SrMg2In6 in Immm, (100) surface, 8.9-Å-thick slab; HSE06; mean density of states in a window of roughly ±0.2 eV centred on EF 0.379 states/eV per atom
fcc Ag, (311) surface, 7.3-Å-thick slab; mBEEF; mean density of states in a window of roughly ±0.2 eV centred on EF 0.257 states/eV per atom
Ba2Au6Tl3In3 in Pm; SevenNet-l3i5 (machine-learned potential); arithmetic mean of the Voigt and Reuss shear moduli 7.53 GPa; VRH Young's modulus 21.19 GPa; highest Γ-point phonon frequency of the simulation cell 109.7 cm⁻¹; E_mix (ref. BaAu3In3 and BaAu3Tl3, both Pmmn) 7.051 meV atom⁻¹; Voigt-Reuss-Hill Poisson ratio ν_VRH 0.407; longitudinal wave velocity of the polycrystalline aggregate 2.121 km s⁻¹
tetragonal WO3 in P4/nmm, W-site vanadium, site fraction 1/8; r2SCAN; lattice parameter a 5.307 Å; c 3.928 Å; mean distance between the dopant and its 5 nearest neighbours 1.833 Å; relative change in volume per atom -0.793 %
Pd12In3Sb in P4/mmm, neutral Sb-on-In antisite (site 1 of 2), 32 atoms per supercell; PBEsol; mean density of states in a window of roughly ±0.4 eV centred on EF 0.565 states/eV per atom
Ag2ClF2 in Fddd, Br substituting for Cl, 1 in 6; SOGGA; mean density of states in a window of roughly ±0.4 eV centred on EF 0.543 states/eV per atom
HfTi2Ga2 in P4/mbm, (100) surface, 14.4 Å film; HISS; calculated bandgap energy 0.0 eV
epsilon-CoSi, Si-site Nb, site fraction 1/16; TM (remark: doubtful: it includes the strain energy of another functional's geometry); substitution energy 2.0 eV
ordered Hf0.625Zr0.375C in P3m1, neutral vacancy on the Zr sublattice (site 2 of 3), relative to the pure elements, supercell of 48 atoms; PBEsol; energy of formation 8.4 eV
BaMg2P2 in I4/mmm, P-site Si, site fraction 1/18; r2SCAN; lattice parameter a 4.261 Å; c 13.33 Å; mean distance between the dopant and its 4 nearest neighbours 2.685 Å; relative change in volume per atom 0.274 %
Co3Cu2Al2 in R3m; r2SCAN; total magnetic moment per atom 0.7 μB per atom
ZrSe3, Se-site Sb (3-fold site) in a sheet, 16.7% Sb substitution; r2SCAN (remark: doubtful: the cells may differ in a second way, such as a distortion that only some of them made, so their differences needn't come from the stated change); work function φ 5.3 eV
Hf5TiN6 in P2/m, neutral Hf vacancy (site 3 of 3), 24-atom cell, from the pure elements; PET-MAD-S 1.6 (machine-learned potential); energy of formation 2.2 eV
ordered Si0.5Ge0.5 in R3, Si-site Mg (site 3 of 4), site fraction 1/24; r2SCAN; lattice parameter a 6.773 Å; c 19.53 Å; mean distance between the dopant and its 4 nearest neighbours 2.547 Å; relative change in volume per atom 1.078 %
Y8Sn5Bi in I-4, neutral H interstitial, 28-atom cell, from the pure elements; SCAN (remark: doubtful: it includes the strain energy of another functional's geometry); energy of formation -0.4 eV
FeCo3Ni3 in R3m, (11-20) surface, 4.9-Å-thick slab; PBEsol; mean density of states in a window of roughly ±0.2 eV centred on EF 1.279 states/eV per atom; spin polarisation near the Fermi level -73.45 %; maximum atom-resolved spin moment 2.940 μB